Computed values

Formula  Case  Functional  Remark  Result
freestanding (001)-oriented antipolar Pbca Hf0.5Zr0.5O2 thin film with a thickness of 6 cation layers  Miller indices referred to a 10.0 × 5.2 × 5.1 Å cell, alternating Hf and Zr planes, under +3% biaxial strain, clean surfaces  r²SCAN+rVV10  not checked against measurements; it may have no barrier to the lower form; only metastable  mean bond length of O bound to 2 cations (at the face with the lower vacuum level) 1.97 Å; mean Bader charge of O bound to 2 cations (at the face with the lower vacuum level) -1.22 e; mean bond length of O bound to 3 cations (at the face with the lower vacuum level) 2.13 Å; mean Bader charge of O bound to 3 cations (at the face with the lower vacuum level) -1.33 e; mean bond length of O bound to 4 cations (at the face with the lower vacuum level) 2.27 Å; mean Bader charge of O bound to 4 cations (at the face with the lower vacuum level) -1.39 e
monoclinic hafnium dioxide  Zr_Hf-Cu_i, charge +1, atom: Zr with 7 O at 2.00 to 2.37 Å and 1 Cu at 2.70 Å, part of the defect  r²SCAN ΔSCF  such values missed their lab check, which had only other elements  core-level Zr 3d binding-energy shift (relative to Zr on Hf's site at charge 0) 0.18 eV; initial-state part of the Zr 3d shift (relative to Zr on Hf's site at charge 0) 0.21 eV; final-state (screening) part of the Zr 3d shift (relative to Zr on Hf's site at charge 0) -0.03 eV